Calculations on a neutral As vacancy (site 2 of 6) in Ga3Al2BAs6 (P3m1) (48-atom cell) with r²SCAN yield an average outward relaxation of the first-neighbor shell around the defect of -0.212 Å and a largest displacement magnitude among host-lattice atoms of 0.408 Å.

With PET-OMat-S (machine-learned potential), we obtain for Ti substituting for V in D022 VPd3 (I4/mmm) (1 in 8) a substitutional energy of -1.43 eV.

Calculations on Ag-site Cd in AgC2N2H4S (P-1) (1 in 6) with AM05 yield a total spin magnetic moment of the cell of 0.999 Bohr magnetons and a maximum atom-resolved spin moment of 0.248 Bohr magnetons.

With HSE, we obtain for Cd substituting for Ti (site 1 of 2) in gamma-Ti3O5 (C2/c) (1 in 12) (remark: doubtful: the cell isn't fully relaxed) an electronic DOS in a window of about ±0.4 eV centered on the Fermi energy of 0.081 states/eV per atom.

Calculations on a thin film exposing the (100) face of La2AgSn2 (about 8 Å thick (on the ordered crystal's own axes)) with GGA-PBEsol yield a length of lattice vector a of 4.842 Å, a length of lattice vector b of 7.576 Å, an average nearest-neighbor distance of 3.044 Å and a vertical distance between the top and bottom atoms of 6.423 Å.

Calculations on the (11-20) face of KPtO6I (P312) (5.2 Å film) with r²SCAN yield a VBM depth below vacuum of 6.26 eV.

With GGA-PBEsol, we obtain for Co-site W in CsCl-type CoSi (Pm-3m) (6.25% W) an electronic DOS in a window of about ±0.4 eV centered on the Fermi energy of 0.629 states/eV per atom, a DOS spin polarization near EF of -26.47 %, a total spin magnetic moment of the cell of 6.981 Bohr magnetons and a maximum atom-resolved spin moment of 0.781 Bohr magnetons.

With GGA-PBEsol, we obtain for Al3PAs2 (Imm2) an εs of 11.2.

With r²SCAN+SOC, we obtain for Tl substituting for Hg in Cu2HgSiSe4 (Pmn21) (1 in 4) (remark: doubtful: it includes the strain energy of another functional's geometry) a substitutional energy of 0.41 eV.

Calculations on the (101) surface of RhAuIn4 (P4/mmm) (11.1 Å film) with HSEsol yield a WF of 4.09 eV.

Calculations on the (100) face of CaNiSi3 (I4mm) (4.0 Å film) with HSE (remark: doubtful: it includes the strain energy of another functional's geometry) yield a surface energy σ of 1.13 J/m2.

With PET-OMat-S (machine-learned potential), we obtain for a neutral Ni-on-Cu antisite (next to 4 Al and 8 Cu) in NiCu5Al2 (P4/mmm) (32-atom cell, from the pure elements) a formation enthalpy of -0.30 eV.

With HSE, we obtain for the (110) face of IrRhCoAl3 (P4mm) (4.2 Å film) (remark: doubtful: it includes the strain energy of another functional's geometry) a surface energy σ of 2.10 J/m2.

Calculations on a neutral Ge-on-Se antisite in Cu2GeSeTe2 (Cmc21) (36-atom cell, from the pure elements) with PBEsol+D3 (remark: doubtful: it includes the strain energy of another functional's geometry) yield a formation enthalpy of 0.58 eV.

With HSEsol, we obtain for the (001) face of SrPtH4 (Immm) (7.0 Å film) a computed Eg^dir of 2.964 eV.

Calculations on BaCaRu3O10 (Cm) with GAM yield a total magnetic moment per atom of 0.12 μB per atom.

With r²SCAN, we obtain for SrRhAs (P213) a mean atomic volume of 23.2 Å^3/atom.

With AM05, we obtain for Zr substituting for V in Nb2VW (P4/mmm) (1 in 8) (remark: not the ground state; doubtful: it includes the strain energy of another functional's geometry) a substitutional energy of 0.45 eV.

With r²SCAN+SOC, we obtain for the (110) face of HfZrMoZn (F-43m) (4.7 Å film) a WF of 4.09 eV.

Calculations on the (001) face of NaSO2 (P2/c) (5.8 Å film) with HSE yield a computed VBM–CBM gap of 3.80 eV.

With r²SCAN, we obtain for a neutral vacancy on the Ru sublattice in Y5RuIn4 (P4/mmm) (40-atom cell, from the pure elements) a formation enthalpy of 1.14 eV.

Calculations on the (100) surface of Nb7Mo (I4/mmm) (4.6 Å film) with r²SCAN yield an average nearest-neighbor distance of 2.653 Å, a vertical distance between the film's topmost and bottommost nuclei of 2.433 Å and a minimum nearest-neighbour distance of 2.550 Å.

With DFT-LDA, we obtain for the (110) surface of AgZn4 (I4/m) (13.0 Å film) a WF of 4.39 eV.

With GGA-PBEsol, we obtain for Ag substituting for Mg in MgZnSiO4 (Pmc21) (1 in 4) a substitutional energy of 6.55 eV.

Calculations on the (010) face of MnFe5Co2 (Cmm2) (3.9 Å film) with HSE (remark: doubtful: it includes the strain energy of another functional's geometry) yield a surface energy σ of 2.37 J/m2.

With r²SCAN, we obtain for Mg4Rh5Ge (P4/mmm) an E_form of -0.53 eV per atom.

Calculations on Mn8Al7As (I4/mmm) (close pair) with HSE (remark: doubtful: it includes the strain energy of another functional's geometry) yield a pair interaction energy (negative = attractive) of -0.390 eV.

With GGA-PBEsol, we obtain for the (11-20) face of LiLuTe2 (R-3m) (10.5 Å film) a computed VBM–CBM gap of 0.86 eV.

Calculations on CaMg2CdTe3Se (Immm) with rMS-RPBEl yield an E_form of -0.94 eV per atom.

Calculations on ScHfCuGa (F-43m) with TM yield an electronic DOS in a window of about ±0.4 eV centered on the Fermi energy of 0.770 states/eV per atom.

With HSE, we obtain for a neutral W-on-Nb antisite defect in NbW2 (P-3m1) (36-atom cell, Nb-rich) (remark: doubtful: it includes the strain energy of another functional's geometry) a formation enthalpy of 0.16 eV.

Calculations on SrCaRu2Pb4O12 (P-1) with r²SCAN yield a total magnetic moment per atom of 0.20 μB per atom.